| Formula | Space group | Functional | Reflectivity at 450 nm [%] | Reflectivity at 550 nm [%] | Reflectivity at 633 nm [%] | Reflectivity at 650 nm [%] |
|---|---|---|---|---|---|---|
| Fe₂In₂O₇ | Fd3̄m | r2SCAN+U | 27 | 21 | 22 | 22 |
| VNiP₂ | Pnma | r²SCAN | 46 | 48 | 48 | 48 |
| Sc₂Pt₂In | Immm | r²SCAN | 41 | 44 | 47 | 47 |
| Ta2NbW | P4/mmm | r²SCAN | 49 | 46 | 50 | 52 |